First-principles data

PET-OMat-S (machine-learned potential) gives CdZn4SeTe4 (Imm2) a bulk modulus K of 43 GPa.
HSE06 predicts that Ag2HgGeTe2Se2 (P1, No. 1) has a calculated band gap of 0.39 eV.
rev-vdW-DF2 gives a neutral Sn-on-Hf antisite defect (site 1 of 2) in Hf2Sn2S3Se5 (P3m1, No. 156) (pure-element reservoirs, 36-atom supercell) a formation enthalpy of 3.78 eV.
BEEF-vdW gives the (1 1 0) surface of Co3Pt5 (P4/mmm, No. 123) (3.8 Å slab) a N(E) within ~0.2 eV of E_F of 1.353 states/eV per atom, a spin polarization around the Fermi energy of -58.94 % and a maximum spin magnetic moment on a single atom of 2.082 μ_B.
HSE06 gives a neutral Mo-on-W antisite defect in WMo2Se2Te4 (P-6m2, No. 187) (pure-element reservoirs, 36-atom supercell) (remark: doubtful: it includes the strain energy of another functional's geometry) a formation enthalpy of -0.40 eV.
rVV10 gives a Br substitutional on I (next to 3 Mg) in Mg2VI6 (P-1, No. 2) (1/24 substitution) an energy of substitution of -0.50 eV.
LDA predicts that a (110)-oriented film of Cu8Sb (~11 Å thick, outermost Cu replaced by Ag) has a N(E) within ~0.2 eV of E_F of 0.333 states/eV per atom.
DD-RSH-CAM gives HgGaAlS3Se (P1) a calculated max. energy gap near E_F of 3.033 eV and a calculated energy gap between occupied and unoccupied states of 3.033 eV.
PBEsol gives the (110) surface of Ta4WMo (P4/mmm) (4.5 Å film) an E_vac − E_F of 4.66 eV.
PBEsol gives the (1 0 0) surface of EuCoGe3 (I4mm, No. 107) (4.2 Å slab) an E_surf of 1.21 J/m2.
LDA gives the (0 1 0) surface of PtNi3Si4 (P2_1/m, No. 11) (8.5 Å slab) an E_vac − E_F of 4.84 eV.
r²SCAN predicts that a Nb substitutional on Pb in PbO2 (lead dioxide) (Pnma, No. 62) (25% Nb doping) has a length of lattice vector a of 8.017 Å, a lattice constant b of 3.559 Å, a lattice parameter c of 5.713 Å, an average nearest-neighbor distance at the 7-coordinate dopant site of 2.117 Å and a volume change per atom of 1.258 %.
HSE06 gives the (11-20) surface of PrAlH6 (R-3m, No. 166) (6.3 Å slab) a net magnetization of 0.25 μ_B/atom.
PBEsol gives an Ir substitutional on Pt (site 3 of 3) in Th3Pt4 (R-3, No. 148) (12.5% Ir doping) a N(E) within ~0.4 eV of E_F of 0.658 states/eV per atom.
MS1 gives a neutral Si vacancy (site 3 of 7) in Si11C (Pmm2) (48-atom cell, Si-rich) (remark: doubtful: it includes the strain energy of another functional's geometry) a formation enthalpy of 3.64 eV.
vdW-DF3-opt2 gives a Pt substitutional on Cu in Ag5Cu (Amm2, No. 38) (1/6 substitution) a N(E) within ~0.4 eV of E_F of 0.284 states/eV per atom.
HSE12+SOC gives the (11-20) surface of Na2ThF6 (P-31m) (5.6 Å film) an ionisation energy of 9.61 eV.
PBEsol gives CdHg2Zn2Se5 (Imm2) a Voigt–Reuss–Hill shear modulus of 18.68 GPa, a polycrystalline Young's modulus (Hill) of 50.46 GPa, an isotropic Poisson ratio (VRH) of 0.351, a longitudinal wave velocity of the polycrystalline aggregate of 3.497 km s⁻¹, a polycrystalline shear wave velocity of 1.676 km s⁻¹ and a Debye temperature derived from elastic moduli of 189.5 K.
PET-OMAD-S (machine-learned potential) gives Hf5ZrZn2P2 (Cm, No. 8) a Voigt–Reuss–Hill shear modulus of 51.36 GPa, a polycrystalline Young's modulus (Hill) of 134.6 GPa, a maximum zone-centre phonon frequency ω_max of the modelled cell of 440.7 1/cm, a formation energy referenced to the Cmcm phases of Zr3ZnP and Hf3ZnP of -0.047 meV atom⁻¹, an isotropic Poisson ratio (VRH) of 0.311 and a longitudinal wave velocity of the polycrystalline aggregate of 4.242 km s⁻¹.
HSE06 gives ZrPd6Sb (P4/mmm, No. 123) a N(E) within ~0.4 eV of E_F of 0.349 states/eV per atom.
PBEsol+U predicts that HNiOF (R3m, No. 160) has a maximum spin magnetic moment on a single atom of 1.753 μ_B.
PBEsol gives a neutral vanadium monovacancy in ScVO4 (scandium vanadate) (P2/c, No. 13) (cell size N_atoms = 48) a net spin magnetization integrated over the cell of 5 μ_B and a maximum spin magnetic moment on a single atom of 1.073 μ_B.
r²SCAN predicts that a (100)-oriented film of VTaC2 (~13 Å thick, outermost V replaced by Cr) (remark: doubtful) has a net magnetization of 0.15 μ_B/atom.
HSE12 gives the (1 1 0) surface of Hf3CuC (Cmcm, No. 63) (12.6 Å slab) a calculated band gap of 0.00 eV.